Computed values

| compound | case | theory | remark | result |
|---|---|---|---|---|
| Rh self-diffusion along the Σ3 (112)[1-10] symmetric tilt grain boundary in fcc Rh | - | RPBE | the same calculation in r2SCAN missed its lab check | diffusion activation energy along [1-10], including any defect formation 2.26 eV; diffusion activation energy along [11-1], including any defect formation 2.06 eV; activation energy in the easiest direction minus the bulk value -1.38 eV |
| zinc volume diffusion in crystalline fcc copper | - | DFT (r2SCAN) | this method missed its lab check | Q (formation + migration) 1.91 eV |
| C in bcc Mo (lattice diffusion) | - | DFT (r2SCAN) | this method missed its lab check | Q (formation + migration) 1.32 eV |
| Ru self-diffusion along the coincidence interface of Ru(0001) with two sheets of graphene | lattice-matched at 13:16 surface cells with a 13.9° twist, mismatch strain of -1% and -1% taken up by graphene | RPBE+D4 | the same calculation in r2SCAN missed its lab check; an idealized interface; its dispersion energy is unsure; not relaxed in its magnetic state | diffusion activation energy along [2-1-10], including any defect formation 3.22 eV; diffusion activation energy along [01-10], including any defect formation 3.22 eV; activation energy in the easiest direction minus the bulk value -2.49 eV |
| Ta diffusion in bulk hcp Ru | - | DFT (r2SCAN) | this method missed its lab check | Q (formation + migration) 5.10 eV |
| nickel volume diffusion in crystalline fcc aluminum | - | RPBE | the same calculation in r2SCAN missed its lab check | Q (formation + migration) 1.44 eV |
| W self-diffusion along the Σ13 (510)[001] symmetric tilt grain boundary in bcc W | - | RPBE | the same calculation in r2SCAN missed its lab check; a lower path may exist | diffusion activation energy along [001], including any defect formation 2.68 eV; diffusion activation energy along [1-50], including any defect formation 4.64 eV; activation energy in the easiest direction minus the bulk value -2.19 eV |
| Mn migration along the N-terminated Cu(111)/TiN(111) coincidence interface | commensurate 4:3 interface supercell, rotated 30°, TiN strained -2.4%/-2.4% | DFT (PBEsol) | the same calculation in r2SCAN missed its lab check; an idealized interface | diffusion activation energy along [-101], including any defect formation 1.45 eV; diffusion activation energy along [1-21], including any defect formation 1.45 eV; activation energy in the easiest direction minus the bulk value -0.58 eV; minimum Q_gb plus segregation energy, relative to lattice diffusion -1.37 eV |
| Ru self-diffusion along the coincidence interface of Ru(0001) with β-Si3N4(0001) | commensurate 25:3 interface supercell, rotated 30°, Si3N4 strained 2.6%/2.6% | RPBE | the same calculation in r2SCAN missed its lab check; an idealized interface | diffusion activation energy along [2-1-10], including any defect formation 2.78 eV; diffusion activation energy along [01-10], including any defect formation 2.78 eV; activation energy in the easiest direction minus the bulk value -2.13 eV |
| intergranular diffusion of Pd in fcc Au along the (321)[-111] symmetric tilt CSL boundary (Σ7) | - | RPBE | the same calculation in r2SCAN missed its lab check | diffusion activation energy along [-111], including any defect formation 0.82 eV |
| Te diffusion along the Σ5 (210)[001] symmetric tilt grain boundary in fcc Ag | - | DFT (PBEsol) | the same calculation in r2SCAN missed its lab check; may depend on the cell's width | diffusion activation energy along [001], including any defect formation 0.77 eV; activation energy in the easiest direction minus the bulk value -0.69 eV; minimum Q_gb plus segregation energy, relative to lattice diffusion -1.33 eV |
| O diffusion along the coherent interface of Rh(111) with Ru(0001) | matched at 1:1 surface cells, rotated by 0°, Ru strained by -0.6% and -0.6% | DFT (r2SCAN) | this method missed its lab check; an idealized interface | diffusion activation energy along [-101], including any defect formation 1.54 eV; diffusion activation energy along [1-21], including any defect formation 1.54 eV; activation energy in the easiest direction minus the bulk value 0.01 eV; minimum Q_gb plus segregation energy, relative to lattice diffusion -0.21 eV |